Calculated properties

1. CrFe₃O₆ (R3̄, #148): DFT-HSE06 formation energy -1.90 eV/atom
2. Al₈Mn₄Th (I4/mmm, #139): DFT-r2SCAN magnetic moment 0.00 μB/atom
3. CoRhF6 (R-3), no spin: DFT-r2SCAN formation energy -1.96 eV/atom
4. BiClCs₄ (P4/mmm, #123): DFT-HSE06 computed least direct gap 0.82 eV
5. BeNa₂O₂ (Ibam, #72): DFT-r2SCAN formation energy -2.08 eV/atom
6. Si₅U₆ (C2/m, #12): DFT-r2SCAN formation energy -0.32 eV/atom
7. AuLuPbSe₃ (Cmcm, #63): rev-vdW-DF2 magnetic moment 0.00 μB/atom
8. Cu₃GaHfSe₄ (P4̄3m, #215): DFT-r2SCAN density 5.71 g/cm³, energy above competing phases 289 meV/atom, cohesive energy 3.93 eV/atom
9. Al₂B₆Li (P6/mmm, #191): DFT-PBE bulk modulus 147 GPa
10. Fe₃Li₃O₈Ti (R3̄m, #166): r2SCAN+U formation energy -2.16 eV/atom
11. Pt₃S₃SeTl₂ (P1̄, #2): r2SCAN+rVV10 volume 21.7 Å³/atom
12. Cu₅O₈Rh₃ (R3̄m, #166): DFT-r2SCAN density 6.83 g/cm³, energy above competing phases 17 meV/atom, cohesive energy 4.42 eV/atom, states at Fermi level 0.16 per eV per atom